DFT results

* reaction Ni(cyclo[CCHCHCHCH])(CH2CHCH2)* → Ni(CH2CHCH2)* + cyclo[CCHCHCHCH]* on Ni/Si-terminated NiSi(010) (axes b < a < c): harmonic transition-state theory on optB88-vdW//rev-vdW-DF2 (remark: the same calculation in rev-vdW-DF2 missed its lab check on barriers; an adsorbate's ring lies on the surface, and has nearly left its metal) log10 of the forward rate constant in s⁻¹ at 200 °C 9.5, log10 of the forward rate constant in s⁻¹ at 300 °C 10.1, log10 of the forward rate constant in s⁻¹ at 400 °C 10.5
* reaction SiCH3* → CH3* + Si* on Co/Si-terminated CoSi(100) precovered with 6.8 N per nm², surface cell area 1.17 nm²: harmonic transition-state theory on r²SCAN+rVV10//rev-vdW-DF2 (remark: the same calculation in rev-vdW-DF2 missed its lab check on clean surfaces' barriers; the surface itself rearranges; the layer rearranges into a lower form than its reference; the layer has a lower arrangement that the search missed; counts from the reactant's rearranged layer; may include a further rebuilding of the surface; the slab's lower magnetic state isn't used) log10 of the forward rate constant in s⁻¹ at 200 °C -0.4, log10 of the forward rate constant in s⁻¹ at 300 °C 1.9, log10 of the forward rate constant in s⁻¹ at 400 °C 3.5
* reaction Ti(N(CH3)2)2Cl2* → Ti(CH3NCH2)(N(CH3)2)Cl2* + H* on Al-terminated Al3Ti(110) precovered with 5.0 C2H5 per nm², surface cell area 1.4 nm²: harmonic transition-state theory on r²SCAN+rVV10//rev-vdW-DF2 (remark: the same calculation in rev-vdW-DF2 missed its lab check on clean surfaces' barriers; the barrier may be too high, as the path starts above the reactants' lowest state; the program warned about an electronic state; the layer rearranges into a higher form than its reference, and a lower one may exist; may be too fast, as any rise to the separated fragments isn't counted) log10 of the forward rate constant in s⁻¹ at 200 °C -7.2, log10 of the forward rate constant in s⁻¹ at 300 °C -3.5, log10 of the forward rate constant in s⁻¹ at 400 °C -1.0, log₁₀ of the reaction probability per gas-surface collision at 300 °C, without blocking by the layer -17.1
* dissociation of adsorbed C2H2 into adsorbed CHC and H on Ir(100): harmonic transition-state theory on r²SCAN+rVV10//rev-vdW-DF2 (remark: the same calculation in rev-vdW-DF2 missed its lab check on barriers) log10 of the forward rate constant in s⁻¹ at 200 °C 4.7, log10 of the forward rate constant in s⁻¹ at 300 °C 6.3, log10 of the forward rate constant in s⁻¹ at 400 °C 7.3, log10 of the reverse rate constant in s⁻¹ at 300 °C, per site at unit coverages 5.8, common logarithm of the reaction probability per molecule striking the surface from the gas at 300 °C 0.0
* the reaction Ru(PhEt)(chd)* → Ru(cyclo[C(CH2CH2)CHCHCHCHCH])(chd)* + H* on Ru(10-15), PhEt: ethylbenzene, chd: 1,3-cyclohexadiene: harmonic transition-state theory on rev-vdW-DF2 (remark: this method missed its lab check on barriers; a bond is so stretched that an adsorbate may be little more than its pieces; an adsorbate's ring lies on the surface, and has nearly left its metal) log10 of the forward rate constant in s⁻¹ at 200 °C 8.1, log10 of the forward rate constant in s⁻¹ at 300 °C 8.9, log10 of the forward rate constant in s⁻¹ at 400 °C 9.4
* decomposition of Mo(CO)6* to Mo(CO)5* + CO* on t-MoSi2(112) with Si termination and a precoverage of 3.6 N(CH3)2/nm², surface cell area 1.65 nm²: harmonic transition-state theory on RPBE//rev-vdW-DF2 (remark: may be too fast, as any rise to the separated fragments isn't counted; the reactant is unbound in this method, so this means little) log10 of the forward rate constant in s⁻¹ at 200 °C -36.2, log10 of the forward rate constant in s⁻¹ at 300 °C -28.3, log10 of the forward rate constant in s⁻¹ at 400 °C -22.8
* the reaction cyclo[CH2CH2CH2CHCH2CH2CHCH]* → cod* + H* on Al/Cu-terminated θ-CuAl2(101), cod: 1,5-cyclooctadiene: harmonic transition-state theory on RPBE//rev-vdW-DF2 (remark: the barrier may be too low, as DFT didn't follow the whole path) log10 of the forward rate constant in s⁻¹ at 200 °C 0.4, log10 of the forward rate constant in s⁻¹ at 300 °C 2.6, log10 of the forward rate constant in s⁻¹ at 400 °C 4.2, log10 of the reverse rate constant in s⁻¹ at 300 °C, per site at unit coverages 5.4
* reaction AlH(CH3)2* → AlH(CH3)* + CH3* on Al-terminated RuAl(100) precovered with 1.9 dmbd per nm², 1.61 nm² cell, dmbd: 2,3-dimethylbutadiene: harmonic transition-state theory on r²SCAN+rVV10//rev-vdW-DF2 (remark: the same calculation in rev-vdW-DF2 missed its lab check on clean surfaces' barriers) log10 of the forward rate constant in s⁻¹ at 200 °C 4.0, log10 of the forward rate constant in s⁻¹ at 300 °C 5.6, log10 of the forward rate constant in s⁻¹ at 400 °C 6.7, log₁₀ of the reaction probability per gas-surface collision at 300 °C, without blocking by the layer 0.0
* reaction Rh(acac)(cod)* → Rh(acac)* + cod* on Rh(111) precovered with 0.6 acac per nm², 1.57 nm² cell, acac: acetylacetonate, cod: 1,5-cyclooctadiene: harmonic transition-state theory on r²SCAN+rVV10//rev-vdW-DF2 (remark: the same calculation in rev-vdW-DF2 missed its lab check on clean surfaces' barriers; DFT didn't follow the whole path; the slab's lower magnetic state isn't used; may be too fast, as any rise to the separated fragments isn't counted) log10 of the forward rate constant in s⁻¹ at 200 °C -5.7, log10 of the forward rate constant in s⁻¹ at 300 °C -2.1, log10 of the forward rate constant in s⁻¹ at 400 °C 0.5, log₁₀ of the reaction probability per gas-surface collision at 300 °C, without blocking by the layer 0.0
* reaction Mo(cyclo[CCHCHCHCH])CpCl2* → MoCpCl2* + cyclo[CCHCHCHCH]* on Mo(110): harmonic transition-state theory on optB88-vdW//rev-vdW-DF2 (remark: the same calculation in rev-vdW-DF2 missed its lab check on barriers; an adsorbate's ring lies on the surface, and has nearly left its metal) log10 of the forward rate constant in s⁻¹ at 200 °C 2.0, log10 of the forward rate constant in s⁻¹ at 300 °C 3.9, log10 of the forward rate constant in s⁻¹ at 400 °C 5.2
* CH3CCH* dissociation to CH2CCH* and H* on C54-phase TiSi2(131) with mixed Si/Ti termination (indexed with a < b < c): harmonic transition-state theory on optB88-vdW//rev-vdW-DF2 (remark: the same calculation in rev-vdW-DF2 missed its lab check on barriers) log10 of the forward rate constant in s⁻¹ at 200 °C 5.6, log10 of the forward rate constant in s⁻¹ at 300 °C 6.8, log10 of the forward rate constant in s⁻¹ at 400 °C 7.7, log10 of the reverse rate constant in s⁻¹ at 300 °C, per site at unit coverages 7.6, common logarithm of the reaction probability per molecule striking the surface from the gas at 300 °C 0.0
* cyclo[CH(SiCl3)CHCHCHCH]* → (Cp)* + SiCl3* on the Sc/Si-terminated ScSi(010) surface (axes c < a < b): harmonic transition-state theory on RPBE//rev-vdW-DF2 (remark: no saddle was found on the path) log10 of the forward rate constant in s⁻¹ at 200 °C 13.0, log10 of the forward rate constant in s⁻¹ at 300 °C 13.1, log10 of the forward rate constant in s⁻¹ at 400 °C 13.1, log10 of the reverse rate constant in s⁻¹ at 300 °C, per site at unit coverages -9.1, common logarithm of the reaction probability per molecule striking the surface from the gas at 300 °C -2.1
* AlHCl* → AlH* + Cl* step on Al-terminated D0₂₃-ZrAl3(110): harmonic transition-state theory on r²SCAN+rVV10//rev-vdW-DF2 (remark: the same calculation in rev-vdW-DF2 missed its lab check on barriers) log10 of the forward rate constant in s⁻¹ at 200 °C 9.9, log10 of the forward rate constant in s⁻¹ at 300 °C 10.4, log10 of the forward rate constant in s⁻¹ at 400 °C 10.8, log10 of the reverse rate constant in s⁻¹ at 300 °C, per site at unit coverages 9.7
* reaction Hf(MeCp)* + H* → Hf* + MeCpH* on Si-terminated HfSi(210) (axes b < c < a), MeCpH: 1-methylcyclopentadiene: harmonic transition-state theory on r²SCAN+rVV10//rev-vdW-DF2 (remark: the same calculation in rev-vdW-DF2 missed its lab check on barriers; only an estimate, as no saddle converged) log10(k_f/s⁻¹) at 200 °C, per site at unit coverages -21.1, log10(k_f/s⁻¹) at 300 °C, per site at unit coverages -15.0, log10(k_f/s⁻¹) at 400 °C, per site at unit coverages -10.8, log10 of the reverse rate constant in s⁻¹ at 300 °C, per site at unit coverages 7.8
* reaction Al(EtCp)I2* → AlI2* + (EtCp)* on Al-terminated Ni2Al3(10-11): harmonic transition-state theory on rev-vdW-DF2 (remark: this method missed its lab check on barriers; an adsorbate's ring lies on the surface, and has nearly left its metal) log10 of the forward rate constant in s⁻¹ at 200 °C 6.7, log10 of the forward rate constant in s⁻¹ at 300 °C 7.7, log10 of the forward rate constant in s⁻¹ at 400 °C 8.4
* the reaction Hf(cyclo[CCHCHCHCH])Cl3* → HfCl3* + cyclo[CCHCHCHCH]* on Hf/N-terminated HfN(100): harmonic transition-state theory on RPBE//rev-vdW-DF2 log10 of the forward rate constant in s⁻¹ at 200 °C -9.4, log10 of the forward rate constant in s⁻¹ at 300 °C -5.5, log10 of the forward rate constant in s⁻¹ at 400 °C -2.7, log10 of the reverse rate constant in s⁻¹ at 300 °C, per site at unit coverages 4.9
* elementary step Ta(CH3)2(NH2)Cl2* → Ta(CH3)2(NH)Cl2* + H* on the N-terminated (10-11) surface of ε-phase TaN: harmonic transition-state theory on RPBE//rev-vdW-DF2 (remark: a bond is so stretched that an adsorbate may be little more than its pieces; the barrier may be far too high, as the path may not begin at the reactant's lowest pose) log10 of the forward rate constant in s⁻¹ at 200 °C 3.8, log10 of the forward rate constant in s⁻¹ at 300 °C 5.7, log10 of the forward rate constant in s⁻¹ at 400 °C 7.1
* dissociation of adsorbed Al(C2H5)3 into adsorbed Al(C2H5)2 and C2H5 on the Al/Rh-terminated RhAl(110) surface already bearing 4.0 C2H5 per nm², surface cell area 1.01 nm²: harmonic transition-state theory on optB88-vdW//rev-vdW-DF2 (remark: the same calculation in rev-vdW-DF2 missed its lab check on clean surfaces' barriers; it may split as it lands; the barrier may be too high, as the path starts above the reactants' lowest state; the layer rearranges into a higher form than its reference, and a lower one may exist; the saddle is mainly another motion than the bond's breaking; may be too fast, as any rise to the separated fragments isn't counted) log10 of the forward rate constant in s⁻¹ at 200 °C 4.0, log10 of the forward rate constant in s⁻¹ at 300 °C 5.4, log10 of the forward rate constant in s⁻¹ at 400 °C 6.5
* the reaction Ni(PF3)4* → Ni(PF3)3* + PF3* on Al/Ni-terminated NiAl(110) precovered with 7.3 CH3 per nm², 1.64 nm² cell: harmonic transition-state theory on rev-vdW-DF2 (remark: this method missed its lab check on clean surfaces' barriers; may be too fast, as any rise to the separated fragments isn't counted) log10 of the forward rate constant in s⁻¹ at 200 °C 0.5, log10 of the forward rate constant in s⁻¹ at 300 °C 2.9, log10 of the forward rate constant in s⁻¹ at 400 °C 4.6, log₁₀ of the reaction probability per gas-surface collision at 300 °C, without blocking by the layer -10.2
* the reaction SiH3Cl* → SiH2Cl* + H* on Si-terminated IrSi(011) (axes b < a < c) precovered with 7.6 Si per nm², 1.57 nm² cell: harmonic transition-state theory on optB88-vdW//rev-vdW-DF2 (remark: the same calculation in rev-vdW-DF2 missed its lab check on clean surfaces' barriers) log10 of the forward rate constant in s⁻¹ at 200 °C 9.3, log10 of the forward rate constant in s⁻¹ at 300 °C 9.7, log10 of the forward rate constant in s⁻¹ at 400 °C 10.0, log10 of the reverse rate constant in s⁻¹ at 300 °C, per site at unit coverages 2.4, common logarithm of the reaction probability per molecule striking the surface from the gas at 300 °C -1.7
* the reaction AlH(Me-amd)* → AlH* + Me-amd* on Co(0001), Me-amd: N,N'-dimethylacetamidinate: harmonic transition-state theory on RPBE//rev-vdW-DF2 log10 of the forward rate constant in s⁻¹ at 200 °C -12.1, log10 of the forward rate constant in s⁻¹ at 300 °C -8.3, log10 of the forward rate constant in s⁻¹ at 400 °C -5.6, log10 of the reverse rate constant in s⁻¹ at 300 °C, per site at unit coverages 6.6
* the reaction MoF5* + SiH3* → MoF4* + SiH3F* on Si-terminated Mo5Si3(110): harmonic transition-state theory on r²SCAN+rVV10//rev-vdW-DF2 (remark: the same calculation in rev-vdW-DF2 missed its lab check on barriers) log10(k_f/s⁻¹) at 200 °C, per site at unit coverages -5.5, log10(k_f/s⁻¹) at 300 °C, per site at unit coverages -2.1, log10(k_f/s⁻¹) at 400 °C, per site at unit coverages 0.2, log10 of the reverse rate constant in s⁻¹ at 300 °C, per site at unit coverages -2.8
* SiHCl3* → SiCl3* + H* on the Si-terminated CoSi2(111) surface with 1.3 iPr-amd/nm² preadsorbed, 1.49 nm² cell, iPr-amd: N,N'-diisopropylacetamidinate: harmonic transition-state theory on RPBE//rev-vdW-DF2 (remark: may be too fast, as any rise to the separated fragments isn't counted; the reactant is unbound in this method, so this means little) log10 of the forward rate constant in s⁻¹ at 200 °C -5.6, log10 of the forward rate constant in s⁻¹ at 300 °C -2.4, log10 of the forward rate constant in s⁻¹ at 400 °C -0.1
* the reaction NH3* + Cl* → NH2* + HCl* on Si/Ti-terminated Ti5Si3(0001): harmonic transition-state theory on optB88-vdW//rev-vdW-DF2 (remark: the same calculation in rev-vdW-DF2 missed its lab check on barriers; the program warned about an electronic state) log10(k_f/s⁻¹) at 200 °C, per site at unit coverages -9.9, log10(k_f/s⁻¹) at 300 °C, per site at unit coverages -5.8, log10(k_f/s⁻¹) at 400 °C, per site at unit coverages -2.9, log10 of the reverse rate constant in s⁻¹ at 300 °C, per site at unit coverages 9.7